Computed values

formula	symmetry	method	volume [Å³/atom]
AgRu₄MoNb₂	No. 123	BEEF-vdW	15.7